SrPb<sub>2</sub>Te<sub>3</sub>(11-20) surface (space group No. 164), 4.6 Å thick film
functional: r2SCAN+rVV10
calculated band gap: 2.35 eV

NbPt<sub>2</sub> (space group No. 71), point defect Pb<sub>Nb</sub>, site fraction 1/9
functional: HSE06
remark: doubtful: it includes the strain energy of another functional's geometry
substitution energy E<sub>sub</sub>: 3.17 eV

BaMg<sub>3</sub>Ga<sub>2</sub>(100) surface (space group No. 12), 7.7 Å thick film
functional: MS1
density of states N(E) averaged over approximately E<sub>F</sub> ± 0.2 eV: 0.567 states/eV per atom

La<sub>3</sub>ZrO (space group No. 221)
functional: optB88-vdW
density of states N(E) averaged over approximately E<sub>F</sub> ± 0.4 eV: 1.082 states/eV per atom

Zr<sub>3</sub>Ti<sub>3</sub>NiSb<sub>2</sub> (space group No. 157)
functional: PBEsol
density of states N(E) averaged over approximately E<sub>F</sub> ± 0.4 eV: 0.996 states/eV per atom

ullmannite-type IrSbS
functional: PBEsol
directional harmonic mean hole mass ⟨1/m<sub>h</sub>*⟩⁻¹: 0.460 m₀

germanium disulphide (space group No. 122), point defect Ir<sub>Ge</sub>, dopant: Ir, 10%
functional: HSE06
remark: doubtful
calculated widest DOS gap near the Fermi level E<sub>F</sub>: 0.672 eV
experimental value: undoped GeS2 (amorphous, glass): optical gap 3.2 eV (approximate)

La<sub>2</sub>Pt<sub>3</sub>AgSn<sub>4</sub> (space group No. 115), point defect Ge<sub>Sn</sub> (site 2 of 3), site fraction 1/16
functional: HSE06
density of states N(E) averaged over approximately E<sub>F</sub> ± 0.4 eV: 0.354 states/eV per atom

AuAlClBr<sub>3</sub> (space group No. 1), freestanding sheet, 2-layer
functional: r2SCAN+D4
calculated minimum direct band gap: 3.347 eV

PdAu<sub>4</sub>In(100) surface (space group No. 12), 13.0 Å thick film
functional: r2SCAN+SOC
remark: doubtful: it includes the strain energy of another functional's geometry
specific surface energy: 1.07 J/m^2

Mo<sub>2</sub>S<sub>2</sub>SeTe (space group No. 187), point defect I<sub>Se</sub>, site fraction 1/6
functional: LDA
remark: doubtful: it includes the strain energy of another functional's geometry
substitution energy E<sub>sub</sub>: 1.04 eV

ZrPt<sub>2</sub>S<sub>2</sub>Se<sub>4</sub> (space group No. 8), freestanding sheet, 4-layer
functional: rVV10
remark: doubtful
E<sub>vac</sub> − E<sub>CBM</sub>: 5.18 eV